Relaxed structures from a DFT study of V at the coincidence interface of Cu(111) with N-terminated TiN(111)

They can include metastable forms and reference structures, such as a clean host or a free molecule. Learned potentials proposed many of the starting structures, and made any amorphous part.

A periodic cell (Cu83N36Ti27V, net moment 1 μB), relaxed in r2SCAN with the first 30 atoms held:
147
Lattice="7.5849 4.3791 0 -7.5849 4.3791 0 0 0 22.9093" pbc="T T T"
Ti -0.851 1.461 18.439
Ti -3.37 2.925 18.439
Ti 1.687 2.925 18.439
Ti -5.907 4.39 18.439
Ti -0.851 4.391 18.439
Ti 4.206 4.391 18.439
Ti -3.379 5.839 18.439
Ti 1.677 5.84 18.439
Ti -0.841 7.304 18.439
N -5.062 2.926 19.383
N -0.005 2.925 19.383
N 5.052 2.926 19.383
N -0.005 0.006 19.515
N -2.533 1.466 19.525
N 2.523 1.466 19.525
N -2.533 4.385 19.515
N 2.523 4.385 19.515
N -0.005 5.845 19.525
Cu -1.255 0.756 21.129
Cu -2.557 2.927 21.129
Cu 2.499 2.927 21.129
Cu -6.315 5.093 21.129
Cu -3.784 5.135 21.129
Cu -1.259 5.093 21.129
Cu 1.273 5.135 21.129
Cu 3.798 5.093 21.129
Cu -0.029 7.306 21.129
Cu -5.062 2.926 21.278
Cu -0.005 2.925 21.278
Cu 5.052 2.926 21.278
Cu -1.366 2.191 0.302
Cu 1.179 2.18 0.317
Cu 3.69 2.194 0.301
Cu -5.141 4.394 0.311
Cu -2.618 4.382 0.265
Cu -0.083 4.393 0.31
Cu 2.439 4.381 0.265
Cu 4.971 4.394 0.31
Cu 7.494 4.382 0.264
Cu -1.346 6.558 0.317
Cu 1.163 6.572 0.304
Cu 3.708 6.561 0.317
Cu -1.441 3.651 2.35
Cu -0.176 1.454 2.357
Cu 2.355 1.461 2.369
Cu 6.15 3.649 2.356
Cu -3.964 3.652 2.357
Cu 1.094 3.65 2.358
Cu 3.614 3.653 2.353
Cu -2.705 5.835 2.354
Cu -0.171 5.837 2.37
Cu 2.353 5.835 2.357
Cu 4.882 5.838 2.369
Cu 1.086 8.033 2.353
Cu 1.011 0.73 4.42
Cu -2.786 2.919 4.407
Cu -0.254 2.917 4.412
Cu 2.273 2.919 4.413
Cu 4.798 2.919 4.412
Cu -4.049 5.11 4.415
Cu -1.518 5.105 4.413
Cu 1.014 5.103 4.417
Cu 3.539 5.106 4.423
Cu 6.064 5.104 4.413
Cu -0.256 7.295 4.408
Cu 2.273 7.299 4.412
Cu -1.608 2.184 6.451
Cu 0.932 2.192 6.483
Cu 3.443 2.187 6.47
Cu -5.388 4.379 6.484
Cu -2.869 4.376 6.452
Cu -0.326 4.373 6.476
Cu 2.197 4.367 6.476
Cu 4.724 4.374 6.491
Cu 7.253 4.369 6.455
Cu -1.606 6.567 6.463
Cu 0.923 6.559 6.455
Cu 3.458 6.567 6.472
Cu -0.43 1.443 8.479
Cu -4.184 3.644 8.55
Cu -1.696 3.643 8.486
Cu 3.372 3.617 8.549
Cu -2.968 5.833 8.499
Cu -0.454 5.843 8.526
Cu 2.101 5.825 8.496
Cu 0.857 7.992 8.508
Cu 2.076 1.47 8.581
Cu 0.882 3.648 8.585
Cu 5.934 3.644 8.553
Cu 4.626 5.844 8.553
Cu -0.533 2.893 10.428
Cu 0.675 0.627 10.502
Cu 4.612 2.892 10.507
Cu -4.329 5.124 10.539
Cu -1.819 5.057 10.53
Cu 3.247 5.054 10.513
Cu 0.7 5.171 10.517
Cu 2.096 7.282 10.501
Cu 5.773 5.099 10.562
Cu -3.012 2.886 10.75
Cu -0.482 7.263 10.719
V 1.857 2.907 11.269
N -2.48 1.457 12.291
N 0.144 2.916 12.253
N 2.583 4.346 12.252
N -7.541 4.391 12.296
N -2.482 4.383 12.287
N 0.048 5.831 12.294
N -4.997 5.868 12.262
N -5.008 2.922 12.357
N -2.499 7.302 12.373
Ti -1.587 2.922 13.298
Ti 5.943 4.387 13.32
Ti -1.642 5.836 13.307
Ti 0.891 7.303 13.297
Ti 0.879 1.422 13.416
Ti -4.179 4.403 13.362
Ti 0.876 4.417 13.41
Ti 3.405 5.818 13.353
Ti 3.466 2.922 13.477
N -3.323 2.921 14.646
N -0.812 1.464 14.659
N 1.718 2.923 14.679
N -5.864 4.371 14.671
N -0.812 4.382 14.656
N 4.256 4.397 14.68
N -3.327 5.828 14.68
N 1.721 5.851 14.669
N -0.806 7.301 14.664
Ti -2.496 1.455 15.873
Ti -5.044 2.924 15.879
Ti 0.037 2.923 15.901
Ti -7.552 4.388 15.883
Ti -2.495 4.391 15.873
Ti 2.549 4.376 15.914
Ti -5.037 5.849 15.915
Ti 0.031 5.838 15.88
Ti -2.51 7.302 15.892
N 0.854 1.461 17.125
N -1.675 2.924 17.109
N 3.387 2.924 17.129
N -4.194 4.38 17.112
N 0.854 4.388 17.123
N 5.917 4.387 17.118
N -1.668 5.841 17.118
N 3.39 5.848 17.112
N 0.856 7.302 17.117

A periodic cell (Cu83N36Ti27V, net moment 2.3 μB), relaxed in r2SCAN with the first 30 atoms held:
147
Lattice="7.5849 4.3791 0 -7.5849 4.3791 0 0 0 22.9093" pbc="T T T"
Ti -0.851 1.461 18.439
Ti -3.37 2.925 18.439
Ti 1.687 2.925 18.439
Ti -5.907 4.39 18.439
Ti -0.851 4.391 18.439
Ti 4.206 4.391 18.439
Ti -3.379 5.839 18.439
Ti 1.677 5.84 18.439
Ti -0.841 7.304 18.439
N -5.062 2.926 19.383
N -0.005 2.925 19.383
N 5.052 2.926 19.383
N -0.005 0.006 19.515
N -2.533 1.466 19.525
N 2.523 1.466 19.525
N -2.533 4.385 19.515
N 2.523 4.385 19.515
N -0.005 5.845 19.525
Cu -1.255 0.756 21.129
Cu -2.557 2.927 21.129
Cu 2.499 2.927 21.129
Cu -6.315 5.093 21.129
Cu -3.784 5.135 21.129
Cu -1.259 5.093 21.129
Cu 1.273 5.135 21.129
Cu 3.798 5.093 21.129
Cu -0.029 7.306 21.129
Cu -5.062 2.926 21.278
Cu -0.005 2.925 21.278
Cu 5.052 2.926 21.278
Cu -0.005 0.004 0.269
Cu -1.282 2.194 0.313
Cu 1.264 2.184 0.313
Cu 3.775 2.194 0.315
Cu -5.055 4.396 0.314
Cu -2.534 4.383 0.268
Cu 0.001 4.394 0.312
Cu 2.523 4.384 0.269
Cu 5.056 4.395 0.315
Cu -1.263 6.564 0.314
Cu 1.245 6.574 0.314
Cu 3.793 6.562 0.315
Cu -2.532 1.465 2.376
Cu -0.006 1.46 2.363
Cu 2.522 1.465 2.376
Cu -6.327 3.657 2.366
Cu -3.792 3.655 2.365
Cu -1.271 3.657 2.363
Cu 1.264 3.655 2.362
Cu 3.784 3.656 2.365
Cu 6.321 3.656 2.364
Cu -2.534 5.838 2.365
Cu -0.005 5.842 2.376
Cu 2.522 5.839 2.366
Cu -1.265 0.736 4.429
Cu 1.26 0.737 4.429
Cu -5.06 2.924 4.431
Cu -2.529 2.925 4.428
Cu -0.002 2.925 4.424
Cu 2.524 2.925 4.429
Cu 5.054 2.925 4.427
Cu -3.799 5.116 4.424
Cu -1.266 5.112 4.43
Cu 1.261 5.112 4.429
Cu 3.794 5.117 4.423
Cu -0.003 7.299 4.423
Cu -3.786 2.196 6.493
Cu -1.268 2.195 6.493
Cu 1.263 2.193 6.493
Cu 3.783 2.197 6.493
Cu -5.064 4.391 6.493
Cu -2.543 4.391 6.47
Cu -0.001 4.386 6.493
Cu 2.54 4.392 6.47
Cu 5.062 4.389 6.492
Cu -1.265 6.566 6.492
Cu 1.259 6.565 6.494
Cu -0.001 8.749 6.47
Cu -0.004 1.437 8.528
Cu -3.795 3.665 8.543
Cu -1.286 3.67 8.529
Cu 1.289 3.665 8.529
Cu 3.797 3.675 8.544
Cu -2.55 5.837 8.543
Cu 2.538 5.839 8.543
Cu -1.249 8.017 8.543
Cu 1.254 8.026 8.544
Cu -2.517 1.469 8.596
Cu 2.517 1.473 8.597
Cu -0.003 5.83 8.597
Cu -5.058 2.922 10.498
Cu 5.056 2.922 10.498
Cu -2.546 2.922 10.636
V 0 2.922 10.584
Cu 2.577 2.931 10.634
Cu -6.315 5.097 10.637
Cu -1.298 5.149 10.634
Cu 1.273 5.125 10.635
Cu 6.303 5.064 10.632
Cu -3.813 5.099 10.653
Cu 3.79 5.135 10.654
Cu 0.019 7.29 10.653
N -2.528 1.464 12.263
N 2.525 1.468 12.263
N -2.53 4.391 12.255
N 2.53 4.38 12.255
N 7.576 4.382 12.254
N -0.004 5.843 12.264
N -5.059 2.924 12.393
N -0.003 2.925 12.375
N 5.054 2.924 12.395
Ti 3.365 2.925 13.339
Ti -4.214 4.39 13.343
Ti 5.897 4.389 13.337
Ti -1.686 5.842 13.336
Ti 3.37 5.841 13.343
Ti 0.836 7.306 13.343
Ti 0.86 1.429 13.365
Ti -1.73 2.926 13.366
Ti 0.862 4.421 13.363
N -0.846 1.467 14.657
N -3.373 2.925 14.66
N 1.68 2.925 14.658
N -5.903 4.386 14.659
N -0.845 4.383 14.658
N 4.209 4.387 14.664
N -3.376 5.842 14.665
N 1.681 5.843 14.66
N -0.844 7.304 14.665
Ti -0.009 0.011 15.888
Ti -2.525 1.464 15.888
Ti 2.522 1.471 15.888
Ti -5.06 2.926 15.88
Ti -0.004 2.925 15.891
Ti 5.052 2.925 15.887
Ti -2.525 4.387 15.888
Ti 2.523 4.378 15.888
Ti -0.008 5.838 15.888
N 0.84 1.464 17.117
N -1.692 2.925 17.117
N 3.367 2.925 17.118
N -4.217 4.386 17.116
N 0.84 4.387 17.117
N 5.895 4.386 17.119
N -1.689 5.845 17.119
N 3.367 5.844 17.115
N 0.837 7.304 17.114

A periodic cell (Cu83N36Ti27V, net moment 2.8 μB), relaxed in r2SCAN with the first 30 atoms held:
147
Lattice="7.5849 4.3791 0 -7.5849 4.3791 0 0 0 22.9093" pbc="T T T"
Ti -0.851 1.461 18.439
Ti -3.37 2.925 18.439
Ti 1.687 2.925 18.439
Ti -5.907 4.39 18.439
Ti -0.851 4.391 18.439
Ti 4.206 4.391 18.439
Ti -3.379 5.839 18.439
Ti 1.677 5.84 18.439
Ti -0.841 7.304 18.439
N -5.062 2.926 19.383
N -0.005 2.925 19.383
N 5.052 2.926 19.383
N -0.005 0.006 19.515
N -2.533 1.466 19.525
N 2.523 1.466 19.525
N -2.533 4.385 19.515
N 2.523 4.385 19.515
N -0.005 5.845 19.525
Cu -1.255 0.756 21.129
Cu -2.557 2.927 21.129
Cu 2.499 2.927 21.129
Cu -6.315 5.093 21.129
Cu -3.784 5.135 21.129
Cu -1.259 5.093 21.129
Cu 1.273 5.135 21.129
Cu 3.798 5.093 21.129
Cu -0.029 7.306 21.129
Cu -5.062 2.926 21.278
Cu -0.005 2.925 21.278
Cu 5.052 2.926 21.278
Cu -0.004 0.006 0.266
Cu -1.283 2.194 0.313
Cu 1.262 2.185 0.313
Cu 3.775 2.196 0.312
Cu -5.056 4.394 0.313
Cu -2.536 4.385 0.266
Cu 0.001 4.396 0.312
Cu 2.522 4.382 0.266
Cu 5.056 4.396 0.313
Cu -1.264 6.562 0.313
Cu 1.245 6.574 0.313
Cu 3.793 6.564 0.313
Cu -2.535 1.466 2.38
Cu -0.009 1.462 2.363
Cu 2.522 1.466 2.368
Cu -6.329 3.656 2.363
Cu -3.794 3.655 2.361
Cu -1.277 3.661 2.356
Cu 1.261 3.657 2.361
Cu 3.786 3.659 2.362
Cu 6.324 3.659 2.355
Cu -2.534 5.841 2.363
Cu -0.006 5.845 2.38
Cu 2.521 5.835 2.356
Cu -1.264 0.739 4.43
Cu 1.26 0.738 4.416
Cu -2.534 2.929 4.43
Cu -0.015 2.934 4.412
Cu 2.525 2.927 4.415
Cu 5.065 2.934 4.412
Cu -3.796 5.116 4.415
Cu -1.272 5.118 4.43
Cu 1.261 5.113 4.43
Cu 3.788 5.112 4.431
Cu 0 7.309 4.43
Cu 2.525 7.293 4.412
Cu 0.007 0.014 6.486
Cu -1.278 2.202 6.491
Cu 1.245 2.206 6.461
Cu 3.804 2.207 6.461
Cu -5.059 4.37 6.461
Cu -2.542 4.393 6.486
Cu -0.011 4.393 6.491
Cu 2.525 4.375 6.486
Cu 5.063 4.394 6.491
Cu -1.258 6.58 6.49
Cu 1.259 6.566 6.491
Cu 3.789 6.566 6.491
Cu -1.273 3.666 8.549
Cu 1.259 3.681 8.548
Cu -2.511 5.835 8.55
Cu 2.518 5.837 8.55
Cu 1.239 8.022 8.549
Cu -2.533 1.467 8.586
Cu -0.037 1.455 8.551
V 2.523 1.467 8.567
Cu -3.771 3.636 8.551
Cu 3.795 3.689 8.552
Cu 6.327 3.656 8.55
Cu -0.005 5.846 8.585
Cu -5.063 2.946 10.498
Cu 0.014 2.917 10.497
Cu 5.035 2.914 10.498
Cu -2.494 2.918 10.644
Cu -1.267 5.128 10.645
Cu 1.247 5.111 10.644
Cu 6.287 5.086 10.645
Cu 3.775 5.154 10.646
Cu 0.005 7.297 10.645
Cu 1.233 0.747 10.676
Cu 2.545 2.942 10.677
Cu -3.796 5.089 10.677
N -0.004 0.007 12.259
N -2.531 1.464 12.267
N 2.526 1.464 12.277
N -2.532 4.382 12.258
N 2.528 4.385 12.258
N -0.002 5.844 12.263
N -5.057 2.924 12.396
N -0.003 2.923 12.396
N 5.054 2.926 12.397
Ti 0.842 1.462 13.349
Ti -1.694 2.926 13.339
Ti 3.364 2.926 13.349
Ti -4.214 4.39 13.35
Ti 0.842 4.389 13.334
Ti 5.9 4.391 13.339
Ti -1.687 5.842 13.334
Ti 3.371 5.839 13.339
Ti 0.837 7.305 13.334
N -0.849 1.464 14.663
N -3.372 2.924 14.664
N 1.683 2.926 14.665
N -5.904 4.384 14.664
N -0.847 4.387 14.661
N 4.211 4.387 14.663
N -3.374 5.843 14.664
N 1.68 5.842 14.661
N -0.843 7.304 14.662
Ti -0.003 0.006 15.89
Ti -2.532 1.465 15.891
Ti 2.525 1.465 15.894
Ti -5.061 2.926 15.892
Ti -0.003 2.925 15.891
Ti 5.053 2.924 15.891
Ti -2.532 4.385 15.89
Ti 2.524 4.385 15.89
Ti -0.004 5.844 15.891
N 0.84 1.464 17.119
N -1.692 2.925 17.117
N 3.365 2.925 17.119
N -4.217 4.386 17.119
N 0.839 4.387 17.118
N 5.896 4.387 17.117
N -1.688 5.844 17.118
N 3.368 5.844 17.118
N 0.837 7.304 17.118

A slab (Cu84N36Ti27V, net moment 1 μB), relaxed in r2SCAN with the first 30 atoms held:
148
Lattice="7.5849 4.3791 0 -7.5849 4.3791 0 0 0 34.14" pbc="T T F"
Ti -0.851 1.46 12.562
Ti -3.37 2.925 12.562
Ti 1.687 2.925 12.562
Ti -5.908 4.39 12.562
Ti -0.851 4.39 12.562
Ti 4.206 4.39 12.562
Ti -3.38 5.839 12.562
Ti 1.677 5.839 12.562
Ti -0.842 7.304 12.562
N -5.062 2.925 13.506
N -0.005 2.925 13.506
N 5.052 2.925 13.506
N -0.005 0.006 13.638
N -2.534 1.465 13.649
N 2.523 1.465 13.649
N -2.534 4.385 13.638
N 2.523 4.385 13.638
N -0.005 5.844 13.649
Cu -1.256 0.756 15.253
Cu -2.558 2.927 15.253
Cu 2.499 2.927 15.253
Cu -6.316 5.093 15.253
Cu -3.784 5.134 15.253
Cu -1.259 5.093 15.253
Cu 1.273 5.135 15.253
Cu 3.798 5.093 15.253
Cu -0.029 7.306 15.253
Cu -5.062 2.925 15.401
Cu -0.005 2.925 15.401
Cu 5.052 2.925 15.401
V 1.682 2.923 5.514
N 2.469 1.559 6.375
N 0.107 2.923 6.376
N 2.47 4.287 6.375
N 0.013 0.032 6.528
N -2.537 1.472 6.471
N -5.05 2.923 6.472
N 5.02 2.923 6.528
N -2.538 4.374 6.471
N 0.013 5.815 6.528
Ti -1.694 2.923 7.314
Ti -4.214 4.378 7.316
Ti 5.892 4.388 7.324
Ti -1.693 5.837 7.324
Ti 3.37 5.847 7.316
Ti 0.846 7.302 7.325
Ti 0.793 1.383 7.549
Ti 0.793 4.463 7.549
Ti 3.46 2.923 7.551
N -0.856 1.475 8.79
N -3.374 2.923 8.751
N -5.889 4.383 8.791
N -0.856 4.372 8.79
N 4.203 4.398 8.79
N -3.382 5.828 8.79
N 1.696 5.843 8.79
N -0.846 7.303 8.827
N 1.683 2.924 8.852
Ti 2.518 1.474 10.044
Ti 0.008 2.923 10.043
Ti 5.062 2.923 10.014
Ti -2.521 4.401 9.97
Ti 2.518 4.373 10.044
Ti 7.576 4.374 10.015
Ti 5.064 5.824 9.97
Ti -0.008 5.851 10.015
Ti 2.503 7.302 9.972
N 0.835 1.459 11.247
N -1.698 2.923 11.225
N 3.372 2.923 11.247
N -4.213 4.376 11.225
N 0.835 4.388 11.247
N 5.892 4.389 11.246
N -1.693 5.837 11.246
N 3.372 5.851 11.225
N 0.845 7.302 11.246
Cu -0.005 0.004 17.307
Cu -2.533 4.383 17.307
Cu 2.523 4.383 17.307
Cu -1.282 2.194 17.353
Cu 1.265 2.183 17.353
Cu 3.775 2.194 17.353
Cu -5.055 4.394 17.353
Cu 0.002 4.394 17.354
Cu 5.058 4.394 17.353
Cu -1.263 6.562 17.353
Cu 1.246 6.573 17.353
Cu 3.793 6.562 17.353
Cu -0.008 1.458 19.408
Cu 2.522 1.462 19.422
Cu -6.33 3.655 19.408
Cu -3.794 3.653 19.408
Cu -1.273 3.654 19.407
Cu 1.263 3.653 19.408
Cu 3.783 3.655 19.408
Cu 6.319 3.653 19.407
Cu -2.536 5.837 19.408
Cu -0.006 5.842 19.422
Cu 2.521 5.836 19.408
Cu 5.05 5.842 19.422
Cu 1.258 0.731 21.479
Cu -5.061 2.921 21.47
Cu -2.533 2.922 21.479
Cu -0.005 2.921 21.471
Cu 2.524 2.922 21.479
Cu 5.052 2.921 21.47
Cu -3.796 5.11 21.479
Cu -1.27 5.11 21.479
Cu 1.26 5.111 21.479
Cu 3.787 5.11 21.48
Cu 6.317 5.11 21.479
Cu -0.005 7.301 21.479
Cu -1.269 2.19 23.542
Cu 1.258 2.19 23.542
Cu 3.788 2.191 23.542
Cu -5.062 4.379 23.542
Cu -2.534 4.379 23.544
Cu -0.005 4.379 23.542
Cu 2.523 4.379 23.543
Cu 5.051 4.379 23.542
Cu 7.579 4.379 23.543
Cu -1.27 6.569 23.542
Cu 1.26 6.57 23.542
Cu 3.786 6.57 23.542
Cu -2.531 1.461 25.601
Cu -0.003 1.461 25.602
Cu 2.525 1.461 25.601
Cu -6.324 3.65 25.602
Cu -3.796 3.65 25.602
Cu -1.267 3.65 25.602
Cu 1.261 3.65 25.602
Cu 3.79 3.65 25.602
Cu 6.318 3.65 25.602
Cu -2.531 5.84 25.602
Cu -0.003 5.84 25.601
Cu 2.525 5.84 25.602
Cu 1.259 0.729 27.643
Cu -2.533 2.919 27.643
Cu -0.005 2.919 27.643
Cu 2.523 2.919 27.643
Cu 5.052 2.919 27.643
Cu -3.797 5.109 27.643
Cu -1.269 5.108 27.643
Cu 1.259 5.109 27.643
Cu 3.788 5.108 27.643
Cu 6.316 5.108 27.643
Cu -0.005 7.298 27.643
Cu 2.524 7.298 27.643

A slab (Cu84N36Ti27V), relaxed in r2SCAN with the first 30 atoms held:
148
Lattice="7.5849 4.3791 0 -7.5849 4.3791 0 0 0 34.14" pbc="T T F"
Ti -0.851 1.46 12.562
Ti -3.37 2.925 12.562
Ti 1.687 2.925 12.562
Ti -5.908 4.39 12.562
Ti -0.851 4.39 12.562
Ti 4.206 4.39 12.562
Ti -3.38 5.839 12.562
Ti 1.677 5.839 12.562
Ti -0.842 7.304 12.562
N -5.062 2.925 13.506
N -0.005 2.925 13.506
N 5.052 2.925 13.506
N -0.005 0.006 13.638
N -2.534 1.465 13.649
N 2.523 1.465 13.649
N -2.534 4.385 13.638
N 2.523 4.385 13.638
N -0.005 5.844 13.649
Cu -1.256 0.756 15.253
Cu -2.558 2.927 15.253
Cu 2.499 2.927 15.253
Cu -6.316 5.093 15.253
Cu -3.784 5.134 15.253
Cu -1.259 5.093 15.253
Cu 1.273 5.135 15.253
Cu 3.798 5.093 15.253
Cu -0.029 7.306 15.253
Cu -5.062 2.925 15.401
Cu -0.005 2.925 15.401
Cu 5.052 2.925 15.401
V -1.69 2.924 5.514
N -2.487 1.546 6.357
N -0.098 2.925 6.357
N -2.486 4.303 6.357
N -0.009 0.012 6.486
N 2.518 1.455 6.49
N -5.053 2.925 6.487
N 5.063 2.925 6.491
N 2.518 4.394 6.491
N -0.009 5.837 6.486
Ti 0.848 1.442 7.337
Ti 3.366 2.925 7.346
Ti -4.244 4.381 7.338
Ti 0.848 4.408 7.337
Ti 5.91 4.364 7.338
Ti 3.341 5.847 7.339
Ti -1.675 5.864 7.338
Ti 0.838 7.304 7.345
Ti -1.69 2.925 7.783
N -0.839 1.448 8.828
N -3.393 2.925 8.829
N 1.666 2.925 8.784
N -5.903 4.388 8.77
N -0.839 4.401 8.829
N 4.216 4.398 8.784
N -3.369 5.83 8.784
N 1.681 5.841 8.77
N -0.85 7.304 8.769
Ti -0.013 0.018 9.995
Ti 2.529 1.474 9.995
Ti -5.045 2.924 9.996
Ti 0.021 2.924 10.05
Ti 5.041 2.924 9.996
Ti 2.529 4.375 9.995
Ti -0.012 5.831 9.995
Ti -2.547 4.407 10.05
Ti 5.038 5.821 10.05
N 0.844 1.456 11.242
N -1.69 2.924 11.247
N 3.367 2.924 11.232
N -4.23 4.385 11.242
N 0.844 4.392 11.241
N 5.9 4.374 11.242
N 3.356 5.842 11.241
N -1.685 5.854 11.242
N 0.838 7.303 11.225
Cu -0.005 0.006 17.307
Cu -2.533 4.384 17.307
Cu 2.523 4.384 17.307
Cu -1.281 2.196 17.353
Cu 1.265 2.184 17.353
Cu 3.775 2.195 17.353
Cu -5.054 4.395 17.353
Cu 0.002 4.396 17.353
Cu 5.059 4.395 17.353
Cu -1.264 6.563 17.354
Cu 1.246 6.575 17.353
Cu 3.793 6.563 17.353
Cu -2.534 1.465 19.422
Cu -0.007 1.46 19.408
Cu 2.523 1.465 19.422
Cu -6.329 3.657 19.407
Cu -3.793 3.656 19.408
Cu -1.273 3.658 19.407
Cu 1.264 3.656 19.407
Cu 3.784 3.657 19.407
Cu 6.32 3.656 19.408
Cu -2.535 5.839 19.408
Cu -0.005 5.844 19.422
Cu 2.521 5.839 19.408
Cu -1.267 0.735 21.479
Cu 1.259 0.735 21.479
Cu -5.06 2.925 21.47
Cu -2.532 2.926 21.479
Cu -0.004 2.925 21.47
Cu 2.525 2.926 21.479
Cu 5.053 2.925 21.47
Cu -3.795 5.114 21.479
Cu -1.269 5.114 21.479
Cu 1.261 5.114 21.479
Cu 3.787 5.114 21.479
Cu -0.004 7.305 21.479
Cu -0.004 0.005 23.543
Cu -3.797 2.195 23.542
Cu -1.267 2.195 23.542
Cu 1.259 2.195 23.542
Cu 3.789 2.196 23.542
Cu -5.061 4.384 23.542
Cu -2.533 4.384 23.543
Cu -0.004 4.384 23.542
Cu 2.524 4.384 23.543
Cu 5.053 4.384 23.542
Cu -1.269 6.575 23.542
Cu 1.261 6.575 23.542
Cu -2.53 1.467 25.601
Cu -0.001 1.466 25.602
Cu 2.527 1.467 25.601
Cu -6.322 3.656 25.602
Cu -3.794 3.656 25.602
Cu -1.265 3.656 25.602
Cu 1.263 3.656 25.602
Cu 3.791 3.656 25.602
Cu 6.319 3.656 25.602
Cu -2.53 5.846 25.602
Cu -0.001 5.846 25.601
Cu 2.527 5.846 25.602
Cu -1.267 0.736 27.643
Cu 1.261 0.736 27.643
Cu -5.059 2.925 27.643
Cu -2.531 2.925 27.643
Cu -0.003 2.925 27.643
Cu 2.525 2.925 27.643
Cu 5.054 2.925 27.643
Cu -3.796 5.115 27.643
Cu -1.267 5.115 27.642
Cu 1.261 5.115 27.643
Cu 3.789 5.115 27.643
Cu -0.003 7.304 27.643

A slab (Cu83N36Ti27V, net moment 2.8 μB), relaxed in r2SCAN with the first 30 atoms held:
147
Lattice="7.5849 4.3791 0 -7.5849 4.3791 0 0 0 34.14" pbc="T T F"
Ti -0.851 1.46 12.562
Ti -3.37 2.925 12.562
Ti 1.687 2.925 12.562
Ti -5.908 4.39 12.562
Ti -0.851 4.39 12.562
Ti 4.206 4.39 12.562
Ti -3.38 5.839 12.562
Ti 1.677 5.839 12.562
Ti -0.842 7.304 12.562
N -5.062 2.925 13.506
N -0.005 2.925 13.506
N 5.052 2.925 13.506
N -0.005 0.006 13.638
N -2.534 1.465 13.649
N 2.523 1.465 13.649
N -2.534 4.385 13.638
N 2.523 4.385 13.638
N -0.005 5.844 13.649
Cu -1.256 0.756 15.253
Cu -2.558 2.927 15.253
Cu 2.499 2.927 15.253
Cu -6.316 5.093 15.253
Cu -3.784 5.134 15.253
Cu -1.259 5.093 15.253
Cu 1.273 5.135 15.253
Cu 3.798 5.093 15.253
Cu -0.029 7.306 15.253
Cu -5.062 2.925 15.401
Cu -0.005 2.925 15.401
Cu 5.052 2.925 15.401
N -0.005 0.006 6.501
N -2.534 1.466 6.502
N 2.523 1.466 6.501
N -5.062 2.925 6.501
N -0.005 2.925 6.501
N 5.051 2.925 6.501
N -2.534 4.385 6.501
N 2.523 4.385 6.501
N -0.005 5.845 6.501
Ti 0.837 1.466 7.309
Ti -1.691 2.925 7.309
Ti 3.366 2.925 7.309
Ti -4.219 4.385 7.309
Ti 0.837 4.385 7.309
Ti 5.894 4.385 7.309
Ti -1.691 5.845 7.309
Ti 3.366 5.845 7.309
Ti 0.838 7.304 7.309
N -0.848 1.465 8.846
N -3.375 2.925 8.846
N 1.681 2.925 8.846
N -5.905 4.385 8.846
N -0.848 4.385 8.846
N 4.208 4.385 8.846
N -3.377 5.844 8.846
N 1.68 5.844 8.846
N -0.847 7.304 8.846
Ti -0.005 0.005 9.992
Ti -2.533 1.464 9.992
Ti 2.524 1.464 9.992
Ti -5.061 2.924 9.993
Ti -0.005 2.924 9.994
Ti 5.052 2.924 9.993
Ti -2.533 4.384 9.992
Ti 2.524 4.384 9.991
Ti -0.005 5.844 9.992
N 0.838 1.465 11.237
N -1.69 2.924 11.236
N 3.366 2.925 11.236
N -4.219 4.384 11.236
N 0.838 4.384 11.236
N 5.894 4.384 11.236
N -1.69 5.844 11.236
N 3.366 5.844 11.237
N 0.838 7.303 11.236
Cu -0.006 0.005 17.308
Cu -2.533 4.383 17.308
Cu 2.524 4.385 17.308
Cu -1.281 2.196 17.353
Cu 1.264 2.183 17.354
Cu 3.773 2.196 17.352
Cu -5.054 4.396 17.353
Cu 0.001 4.395 17.354
Cu 5.058 4.395 17.354
Cu -1.263 6.563 17.354
Cu 1.246 6.573 17.352
Cu 3.792 6.563 17.354
Cu -2.531 1.466 19.42
Cu -0.008 1.46 19.409
Cu 2.522 1.464 19.422
Cu -3.794 3.655 19.409
Cu -1.273 3.657 19.409
Cu 1.263 3.656 19.405
Cu 3.783 3.657 19.408
Cu 6.319 3.656 19.409
Cu -2.539 5.84 19.404
Cu -0.007 5.844 19.423
Cu 2.521 5.839 19.408
Cu 1.255 8.033 19.404
Cu -1.264 0.737 21.482
Cu 1.26 0.729 21.473
Cu -5.059 2.922 21.473
Cu -2.528 2.928 21.482
Cu -0.002 2.926 21.47
Cu 2.524 2.927 21.478
Cu 5.05 2.929 21.473
Cu -3.798 5.117 21.482
Cu -1.274 5.119 21.473
Cu 1.262 5.114 21.478
Cu 3.793 5.118 21.473
Cu -0.003 7.302 21.482
Cu -3.791 2.197 23.541
Cu 1.259 2.186 23.537
Cu -5.064 4.377 23.54
Cu -2.539 4.39 23.543
Cu -0.013 4.388 23.537
Cu 2.532 4.389 23.539
Cu 5.057 4.389 23.541
Cu 7.582 4.377 23.543
Cu -1.277 6.576 23.54
Cu -1.26 2.2 23.552
Cu 3.78 2.2 23.55
Cu 1.26 6.565 23.55
Cu -0.022 1.443 25.614
Cu -2.533 1.465 25.606
Cu -6.324 3.657 25.606
Cu -3.795 3.655 25.6
Cu -1.297 3.652 25.614
Cu 3.818 3.653 25.614
Cu 6.317 3.656 25.6
Cu -5.042 5.822 25.612
Cu -2.53 5.845 25.606
Cu -0.015 5.873 25.612
Cu 2.537 5.871 25.614
V 1.259 3.655 25.69
Cu 1.26 0.745 27.645
Cu -1.26 5.11 27.645
Cu 3.78 5.11 27.647
Cu -5.063 2.945 27.655
Cu -2.548 2.913 27.656
Cu -0.024 2.914 27.729
Cu 2.543 2.913 27.728
Cu -3.779 5.107 27.653
Cu 1.259 5.137 27.728
Cu 6.298 5.107 27.656
Cu -2.516 7.293 27.654
Cu -0.002 7.323 27.653
